DFT results

Zr4Rh in No. 9
functional: DFT-r2SCAN
maximum ρλ over the transport axes: 26.4 ×10⁻¹⁶ Ω m²

Sc2Ru5ZnB2 in No. 127
functional: DFT-r2SCAN
wavelength at the reflectance minimum: 520 nm
dip reflectance: 41 %

Ca4Zn3Si in No. 25
functional: DFT-r2SCAN
hyperbolic window width: 0.00 eV
mean imaginary dielectric constant ε₂ due to interband transitions at wavelengths of 800 to 2500 nm: 30

NaTlPb2Cl8 in No. 10
functional: DFT-HSE06
theoretical smallest direct band-gap energy E_g,dir: 2.41 eV
theoretical band-gap energy (incl. SOC): 2.27 eV
theoretical spin-orbit-corrected direct band-gap energy: 2.36 eV

Ti2Rh3In2 in R-3m
functional: DFT-r2SCAN
reflectivity (450 nm): 50 %
reflectivity (550 nm): 48 %
reflectivity (633 nm): 48 %
reflectivity (650 nm): 48 %

C5H5CuN6O in No. 14
functional: r2SCAN+rVV10
n(N 2p) per atom summed over filled states: 3.4
normalized first moment of the occupied N 2p projected density of states about the VBM: -6.52 eV
n(H 1s) per atom summed over filled states: 0.5
normalized first moment of the occupied H 1s projected density of states about the VBM: -8.42 eV

Ga3Al2P3S3 in No. 25
functional: DFT-r2SCAN
elastic stiffness C11: 145 GPa
elastic stiffness C12: 13.3 GPa
elastic stiffness C13: 39.8 GPa
elastic stiffness C22: 123 GPa
elastic stiffness C23: 36.1 GPa
elastic stiffness C33: 91.5 GPa

InTi5S8 in C2/m
functional: DFT-r2SCAN
magnetic moment: 0.0 Bohr magnetons per atom

C16H12N2O4PbS in No. 2
functional: r2SCAN+rVV10
n(N 2p) per atom summed over filled states: 3.5
normalized first moment of the occupied N 2p projected density of states about the VBM: -4.69 eV
n(H 1s) per atom summed over filled states: 0.7
normalized first moment of the occupied H 1s projected density of states about the VBM: -6.13 eV
n(Pb 6s) per atom summed over filled states: 1.9
normalized first moment of the occupied Pb 6s projected density of states about the VBM: -5.54 eV

K4MgCl6 in No. 167
functional: r2SCAN+rVV10
m_e* in the ab plane: 0.46 m_e
conduction-band effective mass along c: 0.43 m_e

BaSr3Ir in No. 63
functional: r2SCAN+rVV10
maximum ρλ over the transport axes: 44.8 ×10⁻¹⁶ Ω m²

YZr2Cu4Si4 in No. 71
functional: DFT-r2SCAN
elastic stiffness C44: 52.6 GPa
elastic stiffness C55: 86.8 GPa
elastic stiffness C66: 118 GPa

Cu2InTe3 in No. 9
functional: r2SCAN+rVV10
V_zz at the In nucleus: -3.58 ×10²¹ V/m²
indium electric field gradient (EFG) asymmetry parameter: 0.99
size of the In NMR quadrupolar coupling C_Q: 66.9 MHz
In NQR frequency ν_NQR (highest line): 10.2 MHz

Li2IrO4 in No. 12
functional: DFT-r2SCAN
average Bader volume of Li: 3.1 Å3
average Bader volume of Ir: 11.4 Å3
average Bader volume of O: 14.9 Å3

La2RuRh3Sb4 in No. 115
functional: DFT-r2SCAN
imaginary part of the dielectric constant due to interband transitions at 3 eV: 11
imaginary part of the dielectric constant due to interband transitions at 5 eV: 7.9

YbMn2SbO6 in No. 14
functional: r2SCAN+U
closest Sb–O contact distance: 1.97 Å
closest Mn–O contact distance: 2.11 Å
closest Yb–O contact distance: 2.17 Å